Simulation summary

compound, symmetry, theory, magnetization M [μB per atom]
Na2Mg3Cl8, "R-3m, #166", DFT-r2SCAN, 0.00
RaCu2S2, I4/mmm, HSEsol, 0.00
magnesium antimonate, "P-31m, #162", DFT-HSE06, 0.00
CoIr2S4, "Fd-3m, #227", DFT-r2SCAN, 0.00